At the ωB97M-V//PBE0-D3(BJ) level, the gas-phase reaction Cu(acac)2 → Cu(acac)(CH3) + CH3C(O)CHCO (acac: acetylacetonate) (remark: this method missed its lab check on main-group barriers; the saddle lies below the separated products; a bond opens before this saddle, over an unknown barrier) shows a ΔH‡(298 K), single step of 231.9 kJ mol⁻¹. According to RPBE//PBE0-D3(BJ), the gas-phase reaction AlH(CH3)Cl → Al(CH2)Cl + H2 (remark: the same calculation in ωB97M-V missed its lab check on main-group barriers) has a ΔH‡(298 K), single step of 278.8 kJ mol⁻¹. At the ωB97M(2)//PBE0-D3(BJ) level, the gas-phase reaction SiH3(OiPr) → SiH4 + Me2CO (remark: not checked against measurements) shows a one-step activation enthalpy at 298 K of 283.1 kJ mol⁻¹. According to PW6B95-D3(BJ)//ωB97X-D3(BJ), the gas-phase reaction Al(CH3CH(CH3)O)(CH3)2 + SiH(OSiH3)3 → Al(Si(OSiH3)3)(CH3CH(CH3)O)(CH3) + CH4 (second reactant: a molecular model of a hydride; surface modeled: silica) (remark: not checked against measurements; another of the model's groups binds in the highest saddle, which may lie too low) has a singlet TS enthalpy relative to isolated reactants (T = 298 K) of 123.6 kJ mol⁻¹. According to CCSD(T)//PBE0-D3(BJ), the gas-phase reaction Si(tBu)Cl3 → SiHCl3 + Me2C=CH2 (remark: not checked against measurements) has a one-step activation enthalpy at 298 K of 345.3 kJ mol⁻¹. According to PBE0-D3(BJ)//ωB97X-D3(BJ), the gas-phase oxygen transfer MoCp2 + N2O → MoOCp2 + N2 (remark: the same calculation in ωB97M-V missed its lab check on activation energies; spin-contaminated) has a singlet TS enthalpy relative to isolated reactants (T = 298 K) of -29.6 kJ mol⁻¹. At the ωB97M-V//PBE0-D3(BJ) level, the gas-phase reaction NbH(NMe2)4 → Nb(NMe2)3 + HNMe2 (remark: not checked against measurements; the saddle lies below the separated products; the products need a change of spin) shows a one-step activation enthalpy at 298 K of 152.1 kJ mol⁻¹, a one-step activation free energy at 298 K and 1 bar of 153 kJ mol⁻¹, a one-step activation free energy at 500 K and 1 bar of 154 kJ mol⁻¹ and a one-step activation free energy at 700 K and 1 bar of 156 kJ mol⁻¹. According to CCSD(T)//PBE0-D3(BJ), the gas-phase reaction Ge(OEt)4 + H2O → Ge(OH)(OEt)3 + EtOH (remark: not checked against measurements; the barrier from the reactants' complex may be much higher) has a single-step enthalpy of the transition state relative to separated reactants at 298 K of 57.4 kJ mol⁻¹.